r²SCAN on HSE06 geometries run on diamond cubic Si [Fd-3m], interstitial Mo, charge +1, spin 1/2, about C3v symmetry, nucleus: Mo with 10 Si at 2.43 to 2.80 Å, part of the defect and with the most spin (remark: sensitive to the k-mesh) finished: ∫(ρ↑ − ρ↓) dV over the atom's Voronoi cell = 0.315 electrons
PBEsol on HSE06 geometries run on 4H-silicon carbide, O-vacancy pair (OC–VC), 4H polytype, charge -1, spin 1/2, on the hexagonal site of C and the quasi-cubic site of C, about Cs symmetry, nucleus: Si with 2 C at 2.19 to 2.20 Å and 3 Si at 2.30 to 2.42 Å, with the most spin finished: ∫(ρ↑ − ρ↓) dV over the atom's Voronoi cell = 0.132 electrons